Computed values

Ag_Cu in Pt-Cu-Al compound Pt3CuAl2 in P4/mmm (1 in every 4 substituted) was studied in DFT-LDA (remark: doubtful: it includes the strain energy of another functional's geometry), where its substitution energy equals 0.4 eV. Within PET-OMat-S (machine-learned potential), the indium gallium phosphide InGa4P5 in R3m is found to have an energy of formation of -0.4 eV per atom. A (101) slab of Ca-Hf-Zn compound CaHf4Zn5 in P4/mmm (13.0-Å-thick slab) was studied in r2SCAN-L, where its density of states within about 0.2 eV of the Fermi level equals 0.734 states/eV per atom. Within HSE06 hybrid DFT, Pt_Zn in kesterite-type Cu2ZnGeS4 (1 in every 5 substituted) (remark: doubtful: a hybrid seldom loses a moment, so this one has probably kept a false state from its start) is found to have a calculated widest gap near the Fermi level of 0.918 eV, a calculated gap between filled and empty levels of 0.342 eV, a net spin moment of the cell of 0.000 μB and a largest spin moment on one atom of 0.000 μB. Experiment gives undoped Cu2ZnGeS4 (kesterite, I-4) an optical gap of 1.85 eV (powder, 298 K, direct-transition Tauc plot, synthesized with 5% sulfur excess, diffuse reflectance).